Simulation summary

RPBE ΔSCF on r2SCAN+rVV10 geometries gives a Cl atom (bonded to Mo, and to Al and 2 Ru of the surface) of intact adsorbed MoO2Cl2 on bare RuAl(110) (coverage 1.00 per nm²) (remark: its lab check passed, but had no case like this; partly dissociated, with a bond stretched by over 18%; at best metastable, as a reacted form is lower) a binding energy of the Cl 2p3/2 photoemission line (zero at the Fermi level, calibrated using one measured line) of 199.21 eV.
HSE06 on r2SCAN geometries predicts that an O atom (bonded to 2 Ga and 2 Zn; 3.87 Å from the defect) at an O vacancy (charge 0; the missing O was bonded to 2 Ga and 1 Zn; nearest metals Ga at 1.6 Å, Zn at 1.6 Å, Ga at 1.7 Å, Zn at 3.1 Å and In at 3.3 Å) in amorphous InGaZnO4 (a-InGaZnO4) (remark: such values missed their lab check; a learned potential made the glass) has a C_Q(¹⁷O) of -1.65 MHz.